DFT results

Within r2SCAN meta-GGA, monoclinic InBeSiN3(310) surface in Cc (remark: may be polar) is found to have a γ_surf of 2.15 J/m2.
triclinic In3Bi2O5F5(100) surface in P-1 was studied in r2SCAN meta-GGA, where its γ_surf equals 0.55 J/m2.
Within r2SCAN+U, the (0001) surface of K2MgNiSi2O7 in P312 is found to have a γ_surf of 1.12 J/m2.
Within r2SCAN+rVV10, monoclinic W3CsS7(001) surface in C2 is found to have a γ_surf of 0.14 J/m2.
The (001) surface of AgSbO3 in Cmce was studied in r2SCAN meta-GGA, where its γ_surf equals 0.35 J/m2.
trigonal ZnCuLiTe2(10-12) surface in P3m1 was studied in r2SCAN meta-GGA, where its γ_surf equals 0.19 J/m2.
The (10-13) surface of ScNbN2 in P63/mmc was studied in DFT (PBEsol), where its γ_surf equals 2.68 J/m2.
The (110) surface of MnHfN2 in Pna21 was studied in r2SCAN meta-GGA, where its γ_surf equals 1.63 J/m2.
Within r2SCAN+U+rVV10, trigonal V5Tl3O14(10-11) surface in P31m (another cut) (remark: may be polar) is found to have a γ_surf of 0.61 J/m2.
hexagonal Fe3Mn3Nb2Zr2Si2(10-10) surface in P-6m2 was studied in r2SCAN meta-GGA, where its γ_surf equals 2.33 J/m2.
orthorhombic TcTiSi(101) surface in Pnma was studied in r2SCAN meta-GGA, where its γ_surf equals 2.32 J/m2.
Within r2SCAN meta-GGA, the (001) surface of kukharenkoite-(La) (Ba2LaC3O9F) is found to have a γ_surf of 0.51 J/m2.